When SnGe7Se8 (space group Cm) (+2% uniaxial strain along [100]) is calculated with rev-vdW-DF2, the energy relative to the unstrained cell is 0.522 meV/atom and the uniaxial stress, positive in tension is 0.378 GPa.
We ran PET-OMat-S (machine-learned potential) on MgHgSe2 (space group R3m, #160) (+1% (10-10) biaxial strain) and found that its energy relative to the unstrained cell is 1.140 meV/atom and its mean in-plane stress, positive in tension is 0.627 GPa.
When Y2Sc3Al2N7 (space group R3m, #160) (-0.5% (0001) biaxial strain) is calculated with PET-MAD-S 1.6+D3(BJ) (machine-learned potential), the energy relative to the unstrained cell is 0.806 meV/atom and the mean in-plane stress, positive in tension is -2.378 GPa.
We ran PET-OMAD-S (machine-learned potential) on Co3NiGe4 (space group R3, #146) (-1.6% (0001) biaxial strain) and found that its energy relative to the unstrained cell is 5.931 meV/atom and its mean in-plane stress, positive in tension is -5.025 GPa.
When GaInO3 (space group R32, #155) (uniaxially strained by +0.75% along [0001]) is calculated with GGA-PBEsol, the energy relative to the unstrained cell is 0.317 meV/atom and the uniaxial stress, positive in tension is 1.489 GPa.
When Ge3Si5 (space group Pmm2) (+3% biaxial strain in the (001) plane, other dimensions held) is calculated with GFN1-xTB (tight binding), the energy relative to the unstrained cell is 20.59 meV/atom and the mean in-plane stress, positive in tension is 4.375 GPa.
We ran GGA-PBEsol on Pb2ZrTiO6 (space group P4mm) (+2.4% biaxial strain in the (001) plane) and found that its energy relative to the unstrained cell is 8.996 meV/atom and its mean in-plane stress, positive in tension is 4.588 GPa.
When Ni3Cu3Sn2 (space group Amm2, #38) (+1.5% (001) biaxial strain) is calculated with MACE-MPA-0 (machine-learned potential), the energy relative to the unstrained cell is 3.518 meV/atom and the mean in-plane stress, positive in tension is 2.687 GPa.
We ran r²SCAN on CdZnSeS (space group Pmm2) (-1% biaxial strain in the (001) plane) and found that its energy relative to the unstrained cell is 0.954 meV/atom and its mean in-plane stress, positive in tension is -0.649 GPa.
When Sn2Si7C (space group P1, #1) (-2.4% (001) biaxial strain) is calculated with GGA-PBEsol (remark: doubtful: it relaxed to a cell whose proportions differ from the given one's by over 8%), the energy relative to the unstrained cell is 11.28 meV/atom and the mean in-plane stress, positive in tension is -3.449 GPa.
When NaCl-type LaP (+3% (001) biaxial strain) is calculated with GGA-PBE, the energy relative to the unstrained cell is 24.91 meV/atom and the mean in-plane stress, positive in tension is 4.463 GPa.
When SnO (space group Pmn2_1, #31) ([001], [100] shear strain component = +1.8%) is calculated with PET-MAD-S 1.6+D3(BJ) (machine-learned potential), the energy relative to the unstrained cell is 0.464 meV/atom and the shear stress is 0.457 GPa.
We ran GGA-PBE on half-Heusler TiPtSn (-3% (001) biaxial strain) and found that its energy relative to the unstrained cell is 22.79 meV/atom and its mean in-plane stress, positive in tension is -5.862 GPa.
When Pb3CdSeTe3 (space group Pmmm) (-3.6% uniaxial strain along [010]) is calculated with PET-OMat-S (machine-learned potential), the energy relative to the unstrained cell is 12.97 meV/atom and the uniaxial stress, positive in tension is -3.832 GPa.
We ran PET-OMat-S (machine-learned potential) on HfTi3Si4 (space group Pm, #6) (+1.2% (001) biaxial strain) and found that its energy relative to the unstrained cell is 3.692 meV/atom and its mean in-plane stress, positive in tension is 3.134 GPa.
When W6C5 (space group C2/m, #12) ([100] axis strained by +1.5%, remaining dimensions unchanged) is calculated with SevenNet-0 (machine-learned potential), the energy relative to the unstrained cell is 2.901 meV/atom and the uniaxial stress, positive in tension is 5.536 GPa.
When Mo2S3Se (space group Imm2, #44) (+3% biaxial strain in (001), no Poisson relaxation) is calculated with GFN1-xTB (tight binding) (remark: doubtful: it relaxed to a cell whose proportions differ from the given one's by over 8%), the energy relative to the unstrained cell is 11.00 meV/atom and the mean in-plane stress, positive in tension is 2.902 GPa.
We ran SevenNet-l3i5 (machine-learned potential) on wurtzite GaN (space group P63mc) (+2% biaxial strain in the (0001) plane) and found that its energy relative to the unstrained cell is 11.20 meV/atom and its mean in-plane stress, positive in tension is 7.387 GPa.
When alpha-Si3N4 (space group P31c) (-1.5% biaxial strain in the (0001) plane) is calculated with MACE-MPA-0 (machine-learned potential), the energy relative to the unstrained cell is 7.074 meV/atom and the mean in-plane stress, positive in tension is -7.127 GPa.
When HgZn4S5 (space group R3m, #160) ([0001], [11-20] shear strain component = +3.6%) is calculated with PET-MAD-S 1.6 (machine-learned potential), the energy relative to the unstrained cell is 1.983 meV/atom and the shear stress is 0.861 GPa.
When HfGe3O8 (space group Cmmm) (-3.6% biaxial strain in the (001) plane) is calculated with GGA-PBEsol, the energy relative to the unstrained cell is 33.69 meV/atom and the mean in-plane stress, positive in tension is -15.07 GPa.
We ran GGA-PBE on V2TaMoP4 (space group P-6m2) (-3% biaxial strain in the (0001) plane) (remark: doubtful) and found that its energy relative to the unstrained cell is 23.82 meV/atom.
When MnCr2O4 (space group I4_1md, #109) (+3% biaxial strain in (100), no Poisson relaxation) is calculated with rigid-ion Morse (force field) (remark: doubtful), the energy relative to the unstrained cell is 22.11 meV/atom and the mean in-plane stress, positive in tension is 10.12 GPa.
We ran rev-vdW-DF2 on HgBr2 (space group P4_2/nmc, #137) (-2% (001) biaxial strain) and found that its energy relative to the unstrained cell is 1.443 meV/atom and its mean in-plane stress, positive in tension is -0.344 GPa.